First-principles data

Crystal & Symmetry & Case & Theory & Remark & Result \\
\hline
AlRu & #221 & F_i, most stable site, F next to 2 Al and 2 Ru & r2SCAN & - & partial charge on fluorine from Bader analysis -0.96 e; F Bader volume 8.6 Å³ \\
gaseous hexafluorobutadiene (C4F6) & - & F atom (bonded to C; F-C 1.31 Å; one of 4 alike), isolated molecule & r2SCAN on r2SCAN+rVV10 geometries & - & ground-state q_Bader(F) -0.64 e; Bader charge on core-ionised F, counting the hole's positive charge 0.08 e \\
O-terminated TiN(111) (1 ML of O on the sites of the next N layer, with H on one third of the O atoms) & - & F atom (bonded to Hf) of intact adsorbed HfF4, coverage 1.08 per nm² & r2SCAN on r2SCAN+rVV10 geometries & an idealized termination & ground-state q_Bader(F) -0.68 e \\
dimerized Si(100) (2×1) with a monolayer of H, one on each dimer atom & - & F atom (in F4S, which has no bond to the surface; bonded to S; F-S 1.56 Å; one of 2 alike) of reacted SF6 (split into F4S (with no bond to the surface) and 2 × F (on Si)), coverage 0.85 per nm² & r2SCAN on r2SCAN+rVV10 geometries & other products may be lower & ground-state q_Bader(F) -0.67 e \\
pristine copper (111) substrate & - & F atom (bonded to Al, and to Cu of the surface) of intact adsorbed AlMe2F, coverage 1.14 per nm² & r2SCAN on r2SCAN+rVV10 geometries & - & ground-state q_Bader(F) -0.86 e; Bader charge on core-ionised F, counting the hole's positive charge -0.08 e; increase in the adsorbate's Bader electron population with the core hole (an overestimate of the charge transfer) 0.43 \\
alpha-quartz SiO2 & - & F_O-Hf_Si, charge +1, atom: F with 1 Si at 1.59 Å, part of the defect & r2SCAN & - & F Bader charge q (ground state) -0.84 e \\
bare NiAl(110) surface & - & F atom (bonded to Si, and to Al of the surface; one of 2 alike) of intact adsorbed SiF4, coverage 1.08 per nm² & r2SCAN on r2SCAN+rVV10 geometries & partly dissociated, with a bond stretched by over 18% & ground-state q_Bader(F) -0.91 e; Bader charge on core-ionised F, counting the hole's positive charge -0.13 e; increase in the adsorbate's Bader electron population with the core hole (an overestimate of the charge transfer) 0.48 \\
pristine (0001) facet of α-phase Al2O3 & - & F atom (in F5Mo; bonded to Mo; one of 2 alike) of the adsorbed product of the step MoF6 → MoF5* + F*, coverage 0.73 per nm² & r2SCAN on r2SCAN+rVV10 geometries & the product may have lower forms; less sure, as electrons probably drifted into a level that the hole pulls down & Bader charge on core-ionised F, counting the hole's positive charge 0.06 e; increase in the adsorbate's Bader electron population with the core hole (an overestimate of the charge transfer) 0.54 \\